Calculated properties

## Sc2RuCo in Fm-3m, (110) surface, 6.6 Å film
AM05 results
remark: doubtful: it includes the strain energy of another functional's geometry
surface energy per unit area: 2.24 J m⁻²

## Zn3Cd3B2P2O14 in P1
SevenNet-l3i5 (machine-learned potential) results
volume per atom: 12.6 Å3/atom

## Ga3Al4BN8 in Cm, tin on the gallium site (SnGa) (site 2 of 2), sublattice concentration 1/12
HSE12 results
calculated maximum bandgap in the neighbourhood of the Fermi energy: 2.849 eV
calculated highest occupied to lowest unoccupied eigenvalue gap: 1.165 eV
total magnetic moment per cell: 1 Bohr magnetons
maximum site-projected spin moment: 0.112 Bohr magnetons

## ZrRh5Al4 in P4/mmm, (101) face, film thickness 8.7 Å
vdW-DF3-opt1 results
work function: 4.11 eV

## SrNi2Si2 in I4/mmm, (101) face, film thickness 7.5 Å
HISS results
remark: doubtful: it includes the strain energy of another functional's geometry
surface energy per unit area: 0.99 J m⁻²

## Sr2MgAu3Al4 in P-4m2, neutral strontium interstitial (Sr_{i}), 30-site supercell, all Δμ = 0 relative to the elemental phases
DFT-HSE06 results
remark: doubtful: it includes the strain energy of another functional's geometry
formation energy: 2.80 eV

## ZrW2CrN2 in P4mm
DFT-PBEsol results
volume per atom: 11.8 Å3/atom

## Sb8Se3 in C2/m, tellurium on the selenium site (TeSe) (3-fold site), sublattice concentration 1/9
MS-PBEl results
electronic density of states near the Fermi level (within about 0.4 eV): 0.176 states/eV per atom

## V5Pd in C2/m, (110) surface, 11.4 Å film
DFT-PBEsol results
electronic density of states near the Fermi level (within about 0.2 eV): 0.995 states/eV per atom

## YPo in Fm-3m, (001) face, film thickness 9.4 Å
TM results
remark: doubtful
work function: 2.93 eV

## InAlS2Se in Cmc21
SCAN+rVV10 results
mh* (harmonic average over directions): 0.903 m0

## K4CdBi2 in R-3m, (11-20) face, film thickness 9.1 Å
DFT-r2SCAN results
surface energy per unit area: 0.27 J m⁻²

## Nb2MnSi2 in P4/mbm, Al substituting for Si, 1 in 12
DFT-HSE06 results
remark: not the ground state; doubtful: it includes the strain energy of another functional's geometry
substitution energy E_sub: 0.69 eV

## HfNbN2 in Pbcm, neutral niobium-on-hafnium antisite (NbHf), calculated in a cell of 32 atoms
DFT-r2SCAN results
electronic density of states near the Fermi level (within about 0.4 eV): 0.301 states/eV per atom

## hexagonal cuprous phosphide, tin on the phosphorus site (SnP), sublattice concentration 1/6
DFT-HSE06 results
substitution energy E_sub: 1.03 eV

## InGa5TeSe5 in Cm, ultrathin sheet, 2-layer stack
r²SCAN+rVV10 results
calculated band gap: 1.72 eV

## Ca2CuFeO3S in P4/nmm, (100) surface, 5.6 Å film
DFT-PBEsol results
work function: 3.59 eV

## MgLaIr2Ge2 in P-3m1, (10-10) face, film thickness 3.7 Å
DFT-HSE06 results
remark: doubtful: it includes the strain energy of another functional's geometry
surface energy per unit area: 1.46 J m⁻²

## MgZn4O5 in Immm
DFT (LDA) results
volume per atom: 9.4 Å3/atom

## ZrTa2Al4 in I4/mmm, (101) surface, 4.2 Å film
DFT-PBEsol results
electronic density of states near the Fermi level (within about 0.2 eV): 0.912 states/eV per atom

## La2PdGa10 in I4/mmm, (101) face, film thickness 8.6 Å
DFT-HSE06 results
work function: 4.11 eV

## AgSn5 in Cmmm
DFT (LDA) results
electronic density of states near the Fermi level (within about 0.2 eV): 0.484 states/eV per atom

## Ba3Sr2Ca in Cmmm, (100) surface, 13.3 Å film
DFT-HSE06 results
remark: doubtful: it includes the strain energy of another functional's geometry
surface energy per unit area: 0.32 J m⁻²

## Mn2CrGeN in I4/mcm
DFT-PBEsol results
remark: doubtful
stiffness matrix element C13: 118.2 GPa
stiffness matrix element C33: 394.3 GPa
stiffness matrix element C44: 105.1 GPa
maximum site-projected spin moment: 1.291 Bohr magnetons
Poisson's ratio (Hill): 0.277
polycrystalline longitudinal sound velocity: 7.042 km/s